indium zinc oxide (amorphous, 1 In per 5 Zn), O atom (bonded to 3 Zn; to 4 Zn without the defect; 3.76 Å from the defect) at an O vacancy holding one H (charge +1; as H on metal; the missing O was bonded to 1 In and 3 Zn; nearest metals In at 2.0 Å, Zn at 2.1 Å, Zn at 2.3 Å, Zn at 3.1 Å and Zn at 3.2 Å) by HSE06 on r²SCAN geometries (remark: such values missed their lab check; a learned potential made the glass) → quadrupole coupling C_Q of ¹⁷O 4.74 MHz
gaseous WO(OMe)2, name: dimethoxooxotungsten by binary-encounter-Bethe (BEB) theory on G0W0 levels//ωB97X-D3(BJ) (remark: not checked against measurements) → total electron-impact ionization cross section at 50 eV 15.4 Å², total electron-impact ionization cross section at 70 eV 16.5 Å², total electron-impact ionization cross section at 100 eV 16.3 Å², total electron-impact ionization cross section at 200 eV 13.4 Å², total electron-impact ionization cross section at 500 eV 8.08 Å², total electron-impact ionization cross section at 1000 eV 4.96 Å²